DFT results

* Si0.5Ge0.5(100)-2×1 surface with one hydrogen atom bonded to each end of every dimer, reaction Si-H* + SiH3Cl → Si-SiH3* + HCl, simulation cell cross-section 1.22 nm²: rev-vdW-DF2//r2SCAN+rVV10 (remark: not checked against measurements; one random arrangement of the alloy) ΔE, separated reactants → adsorbed products 0.46 eV, overall reaction energy, separated reactants to separated products 0.54 eV, gaseous product desorption energy 0.08 eV
* amorphous SiO2 surface bearing 4.1 OH groups per nm², reaction O-H* + Mo(MeCp)(CO)2(NO) → O-Mo(CO)2(NO)* + MeCpH (Mo(MeCp)(CO)2(NO) = dicarbonyl(methylcyclopentadienyl)(nitrosyl)molybdenum) at a full inhibitor layer of (dimethylamino)trimethylsilane (bound by SiMe3(NMe2) + H* → SiC3H9* + C2H7N; 2.8 per nm²), simulation cell cross-section 1.45 nm²: optB88-vdW//r2SCAN+rVV10 (remark: not checked against measurements; one patch of a glass that a learned potential made; the slab has a lower form) ΔE, separated reactants → adsorbed products 1.03 eV, overall reaction energy, separated reactants to separated products 0.97 eV
* amorphous HfO2 with 6.7 OH per nm², reaction O-H* + Si2H6 → O-SiH2(SiH3)* + H2, 1.19 nm² cell: r2SCAN+rVV10 (remark: not checked against measurements; one patch of a glass that a learned potential made) ΔE, separated reactants → adsorbed products -0.57 eV, overall reaction energy, separated reactants to separated products -0.46 eV, gaseous product desorption energy 0.11 eV
* amorphous MoO3 with an OH density of 4.1 nm⁻², as a model of native Mo oxide, reaction O-H* + MoCl5 → O-MoCl4* + HCl at a full inhibitor layer of (dimethylamino)trimethylsilane (bound by SiMe3(NMe2) + H* → SiC3H9* + C2H7N; 2.7 per nm²), less one molecule per cell,, simulation cell cross-section 1.46 nm²: HSE06-D3(BJ)//r2SCAN+rVV10 (remark: not checked against measurements; one patch of a glass that a learned potential made) overall reaction energy, separated reactants to separated products -0.01 eV